Computed values

Q: What does r2SCAN meta-GGA give for MgCd4S5 in No. 119?
A: The density is 4.243 g/cc, the mean distance to the closest neighbouring atom is 2.518 Å, the cell length a is 4.130 Å, the lattice constant c is 29.10 Å and the mean S-site bond distance (CN = 4) is 2.527 Å.

Task: estimate the HSE06 hybrid DFT result for Mg2Bi2S4BrCl in No. 8 (remark: without LO-TO splitting).
Answer: highest-frequency Γ mode without LO–TO splitting 328 cm⁻¹

Q: What does r2SCAN meta-GGA give for Ba2AgP in No. 166?
A: The calculated band gap is 0.91 eV.

Q: What does r2SCAN meta-GGA give for Hg2Zn3S2Te3 in R3m?
A: The formation energy from the elements is -0.46 eV/atom.

Task: estimate the DFT (PBEsol) result for Sc4PtIr3 in I4/mmm.
Answer: density of electronic states g(E) within roughly 0.2 eV on either side of the Fermi level 0.369 states/eV per atom, G_Hill 58.87 GPa, Hill-averaged Young's modulus 158.7 GPa, C11 253.4 GPa, C12 104.6 GPa and C13 158.8 GPa

Task: estimate the MGGAC result for TaV2W3C3 in No. 156 (lattice parameters set to TaNb2W3C3 values).
Answer: density of electronic states g(E) within roughly 0.2 eV on either side of the Fermi level 0.432 states/eV per atom

Task: estimate the HSE06 hybrid DFT result for HgZnTe2 in No. 122.
Answer: calculated band gap 0.95 eV

Q: What does HSE06 hybrid DFT give for Ta2GaC in R3m (remark: without LO-TO splitting)?
A: The highest-frequency Γ mode without LO–TO splitting is 685 cm⁻¹.

Task: estimate the SevenNet-l3i5 (machine-learned potential) result for Cs6OTe2 in No. 225.
Answer: volume per atom 43.5 Å³/atom

Q: What does HSE06 hybrid DFT give for Sc2SiGe in Amm2?
A: The lowest optical phonon frequency at Γ (imaginary shown as negative) is 153.1 cm⁻¹.

Q: What does HSE06 hybrid DFT give for LiAgB2S4 in No. 82?
A: The highest Gamma-point phonon wavenumber of the calculated cell is 691.1 cm⁻¹, the mixing energy relative to LiBS2 and AgBS2 in the I-42d structure is 1.920 meV/atom and the directionally averaged hole effective mass (harmonic mean) is 1.022 m_e.

Task: estimate the DFT (PBEsol) result for Zr2RuZn in No. 123 (lattice parameters set to Ti2RuZn values).
Answer: e-ph resistivity at 300 K (I ∥ ab) 14.79 μΩ-cm, c-axis electron-phonon resistivity at 300 K 21.46 μΩ-cm, electron-phonon coupling constant λ 0.313 and conduction-electron mean free path at 300 K 8.875 nm

Q: What does DFT (PBEsol) give for TiNiSi in No. 129 (remark: without LO-TO splitting)?
A: The highest-frequency Γ mode without LO–TO splitting is 409 cm⁻¹.

Q: What does r2SCAN meta-GGA give for Mn2CoGe in F-43m (+1.5% shear strain between [110] and [001]) (remark: doubtful: the run may have ended in a false, metastable or unconverged electronic or spin state; without LO-TO splitting)?
A: The highest-frequency Γ mode without LO–TO splitting is 275 cm⁻¹.

Q: What does rVV10 give for Ge2LaNbO6 in No. 146?
A: The CBM effective mass is 2.07 m_e.

Task: estimate the DFT-LDA result for Sc6Ga2C in No. 225 (remark: doubtful: the average over energy may be far from the value at the Fermi level itself, and can even change the other way).
Answer: density of electronic states g(E) within roughly 0.2 eV on either side of the Fermi level 0.729 states/eV per atom